DFT (PBEsol) predicts that a neutral Cr-on-Al antisite in WCrFeAl (space group F-43m) (32-atom cell) has a mean radial shift ⟨Δr⟩ of the defect's first neighbours (negative if inward) of -0.047 Å and a largest host-atom relaxation distance of 0.122 Å.